DFT results

formula  system  functional  remark  result
Ru(CO)4* → Ru(CO)3* + CO* on Ru(0001)  -  r2SCAN+rVV10//rev-vdW-DF2  the same calculation in rev-vdW-DF2 missed its lab check; it probably has a faster way to split; an earlier saddle may be higher  transition-state energy relative to the adsorbed reactant 0.36 eV; Ea,app (from the gas-phase reactant) -4.50 eV
bond-breaking step that turns adsorbed SiFI into adsorbed SiI plus fluorine adatom on Ni/Si-terminated NiSi(111)  -  rev-vdW-DF2  this method missed its lab check; the surface itself rearranges; an adsorbate has partly split  transition-state energy relative to the adsorbed reactant 0.90 eV
HF* dissociation to F* and H* on the Mo(111) surface  -  RPBE//rev-vdW-DF2  -  transition-state energy relative to the adsorbed reactant 0.14 eV; Ea,app (from the gas-phase reactant) -0.11 eV
the reaction SiH2* → SiH* + H* on Si-terminated ZrSi2(021) (axes c < a < b)  -  RPBE//rev-vdW-DF2  -  transition-state energy relative to the adsorbed reactant 0.26 eV
the reaction Mo(NH)Cl2* → Mo(HCl)NCl* on Mo/N-terminated β-Mo2N(001)  -  optB88-vdW//rev-vdW-DF2  the same calculation in rev-vdW-DF2 missed its lab check; only an estimate, as no saddle converged  transition-state energy relative to the adsorbed reactant 2.07 eV
the reaction cyclo[C(CH2CH3)(SiI3)CHCHCHCH]* → (EtCp)* + SiI3* on Si-terminated IrSi(011) (axes b < a < c)  -  r2SCAN+rVV10//rev-vdW-DF2  the same calculation in rev-vdW-DF2 missed its lab check  transition-state energy relative to the adsorbed reactant 1.29 eV; Ea,app (from the gas-phase reactant) -0.98 eV
reaction AlH3(N(CH3)3)* → AlH3* + N(CH3)3* on Al-terminated θ-CuAl2(001) precovered with 1.1 acac per nm²  1.83 nm² cell, acac: acetylacetonate  optB88-vdW//rev-vdW-DF2  the same calculation in rev-vdW-DF2 missed its lab check on clean surfaces' barriers; only an estimate, as no saddle converged  transition-state energy relative to the adsorbed reactant 1.00 eV; Ea,app (from the gas-phase reactant) -0.67 eV
dissociation of adsorbed SiH2SiH2 into 2 adsorbed SiH2 on the Si-terminated NiSi2(111) surface  -  RPBE//rev-vdW-DF2  -  transition-state energy relative to the adsorbed reactant 1.13 eV
elementary step CNH2* + * → CNH* + H* on NbSi2(10-12) with Si termination  -  rev-vdW-DF2  this method missed its lab check; the surface itself rearranges  transition-state energy relative to the adsorbed reactant 1.02 eV
CH3C(CH2)NC(CH3)NC(CH2)CH3* → CH3C(CH2)NC(CH3)NCCH3* + CH2* step on the Ni-terminated (100) facet of δ-Ni2Si, indexed with b < a < c  -  r2SCAN+rVV10//rev-vdW-DF2  the same calculation in rev-vdW-DF2 missed its lab check  transition-state energy relative to the adsorbed reactant 1.64 eV
bond scission of adsorbed CHNC(CH3)NC that gives CNC(CH3)NC* and H* on cobalt (0001)  -  RPBE//rev-vdW-DF2  -  transition-state energy relative to the adsorbed reactant 0.07 eV
reaction Rh(C2H4)2(Cp)* → Rh(C2H4)(Cp)* + C2H4* on Rh(111) precovered with 5.7 NH per nm²  slab cell with a surface area of 1.57 nm²  optB88-vdW//rev-vdW-DF2  the same calculation in rev-vdW-DF2 missed its lab check on clean surfaces' barriers  transition-state energy relative to the adsorbed reactant 1.52 eV; Ea,app (from the gas-phase reactant) 0.48 eV